Computed values

When Zn₄Te₃O in No. 215 is calculated with OFR2, the cell volume per atom is 23 Å³/atom.
When Al₂Fe₇ in No. 164 (+3.6% biaxial strain in the (0001) plane, other dimensions held) is calculated with HSE12s, the DOS near E_F (about ±0.2 eV) is 0.405 states/eV per atom, the spin polarisation in the vicinity of the Fermi level is -45.43 %, the largest single-site spin moment (m_max) is 3.403 μ_B, the strain energy per atom is 15.05 meV per atom and the average in-plane stress (tensile positive) is 6.774 GPa.
When Zn₂RhY₃ in No. 123 is calculated with DFT-PBEsol, the lowest ω_opt(Γ) (< 0 if imaginary) is 68.00 cm⁻¹.
When TaNbCo4Al6 in I4/mmm (-1% biaxial strain in the (100) plane) is calculated with DFT-r2SCAN, the calculated energy band gap is 0.0 eV.
We ran r²SCAN+SOC on AlIn₂Y₃ in No. 123 and found that its DOS near E_F (about ±0.2 eV) is 0.579 states/eV per atom.
When YRhAuAg in Pmmm is calculated with MACE-MPA-0 (machine-learned potential), the cell volume per atom is 19 Å³/atom.
When TaMoVCrC2 in P4mm is calculated with DFT-PBEsol, the DOS near E_F (about ±0.2 eV) is 0.523 states/eV per atom.
We ran vdW-DF3-opt2 on CH4 in I-43m (at 2 GPa) and found that its calculated E_g (direct) is 7.969 eV.